formula; symmetry; functional; result
MgCoRuSn; F-43m; r²SCAN; "perceptual lightness L* 80; a* (CIELAB colour) -5; b* value 13; CIELAB chroma C* 14"
CaMg2Ni9; R-3m; r²SCAN; "Ca 3d partial density of states at the Fermi level per eV per Ca atom 0.19; Ni 3d partial density of states at the Fermi level per eV per Ni atom 0.81"
CsHgHF6; Cm; r2SCAN shifted to the HSE06 gap; "computed absorption onset relative to the band gap 0.13 eV; lowest photon energy with direct absorption coefficient α_dir ≥ 10 μm⁻¹ 2.67 eV; optical absorption coefficient for vertical transitions at a wavelength of 589 nm 0.72 per μm; maximum theoretical PV efficiency for a 0.5-micrometer-thick absorber (direct absorption only) 13.6 %"
Y2NiAu; Amm2; r²SCAN; resistivity–mean free path product along the worst axis 25.0 ×10⁻¹⁶ Ω m²
Sr2NiF6; P4_2/mnm; r2SCAN+U; net magnetic moment μ 0.22 μ_B/atom
Ti4GaSnN2; P-6m2; r²SCAN; "interband imaginary permittivity ε″ at 0.5 eV 64; interband imaginary permittivity ε″ at 0.75 eV 45; interband imaginary permittivity ε″ at 1 eV 30; interband imaginary permittivity ε″ at 1.25 eV 21; interband imaginary permittivity ε″ at 1.5 eV 20; interband imaginary permittivity ε″ at 2 eV 23"
defect chalcopyrite HgAl2Se4; I-4; r²SCAN; "average partial charge on mercury by Bader partitioning 0.45 e; average partial charge on aluminum by Bader partitioning 2.22 e; average partial charge on selenium by Bader partitioning -1.22 e"
HfCoIr; Imma; r²SCAN; "interband imaginary permittivity ε″ at 0.5 eV 51; interband imaginary permittivity ε″ at 0.75 eV 48; interband imaginary permittivity ε″ at 1 eV 44; interband imaginary permittivity ε″ at 1.25 eV 42; interband imaginary permittivity ε″ at 1.5 eV 40; interband imaginary permittivity ε″ at 2 eV 33"